Calculated properties

## BaSrBiTaO6 in Cm
r2SCAN results
a-axis length: 10.31 angstrom
lattice parameter b: 5.982 angstrom
unit cell dimension c: 6.050 angstrom
volumetric mass density: 7.722 g cm⁻³
⟨dNN⟩: 2.139 angstrom
lattice angle β of the conventional cell: 124.9 degrees

## ordered Ta0.5Nb0.5As2 in Cm, +3% uniaxial strain along [001]
r2SCAN results
a-axis length: 9.393 angstrom
lattice parameter b: 3.401 angstrom
unit cell dimension c: 8.053 angstrom
volumetric mass density: 8.597 g cm⁻³
⟨dNN⟩: 2.608 angstrom
distance from tantalum to the closest atom in its first coordination shell: 2.672 angstrom

## Ni2SiO4 in Fd-3m
HSE06 results
a-axis length: 8.047 angstrom
volumetric mass density: 5.341 g cm⁻³
⟨dNN⟩: 1.771 angstrom
distance from silicon to the closest atom in its first coordination shell: 1.655 angstrom
longest Si–neighbour distance in the first coordination sphere: 1.655 angstrom
experimental value: a = 8.045 Å (spinel), density = 5.35 g/cm³ (spinel, 298 K, X-ray)

## ordered GaP0.5Sb0.5 in R3m, -1.2% biaxial strain in the (0001) plane
r2SCAN results
a-axis length: 4.052 angstrom
unit cell dimension c: 40.44 angstrom
volumetric mass density: 5.062 g cm⁻³
⟨dNN⟩: 2.444 angstrom
distance from antimony to the closest atom in its first coordination shell: 2.554 angstrom
longest Sb–neighbour distance in the first coordination sphere: 2.651 angstrom